Computed values

compound & symmetry & system & functional & remark & result \\
\hline
LiYOS & No. 129 & - & PBEsol & without LO-TO splitting & top zone-centre optical mode 549 cm^-1 \\
AgC2SeSO6F6 & P1 & - & HSEsol & - & calculated band-gap energy 0.00 eV \\
Cu2CdSnS2Se2 & No. 5 & - & r²SCAN & - & atomic volume 22.8 Å³ per atom \\
HfZr3Ga4Sb4 & I4mm & - & vdW-DF-cx & doubtful: it includes the strain energy of another functional's geometry & enthalpy of formation -0.47 eV per atom \\
LaCuO2 & P63/mmc & +0.5% biaxial strain in the (0001) plane & PET-MAD-S 1.6 (machine-learned potential) & - & average κ_L at room temperature 12.07 W m-1 K-1; κ_ph(300 K) perpendicular to the c axis 10.72 W m-1 K-1; c-axis lattice thermal conductivity at room temperature 14.79 W m-1 K-1; isotropic average of the lattice thermal conductivity tensor at room temperature in the absence of isotopic disorder 12.12 W m-1 K-1 \\
KB3S5 & No. 1 & under uniaxial strain of -1.2% in the [010] direction & HSE06 & - & atomic volume 21.3 Å³ per atom \\
GaAl4As5 & No. 8 & - & GFN1-xTB (tight binding) & - & shear modulus (VRH average) 28.28 GPa; Young's modulus (Voigt–Reuss–Hill average) 74.05 GPa; VRH Poisson's ratio 0.309; theoretical Vickers hardness (H_v, empirical model) 4.271 GPa; longitudinal wave speed c_L in a polycrystal 4.970 km s⁻¹; polycrystalline shear wave velocity 2.613 km s⁻¹ \\
LaFe2C2 & No. 139 & (001) biaxial strain, ε = +4.5% & r²SCAN & without LO-TO splitting & top zone-centre optical mode 563 cm^-1 \\
Ca2RhAgN & P4/mmm & - & PBEsol & - & enthalpy of formation -0.58 eV per atom \\
TiNbZn2 & No. 123 & under uniaxial strain of +1% in the [100] direction & PBEsol+SOC & - & DOS near E_F (about ±0.2 eV) 0.687 states/eV per atom; mean carrier speed at the Fermi energy 3.734 10⁵ m/s \\
SnCuGe & No. 216 & - & AM05 & - & enthalpy of formation 0.06 eV per atom \\
Hg2PdCu3 & No. 164 & - & r²SCAN & without LO-TO splitting & top zone-centre optical mode 173 cm^-1 \\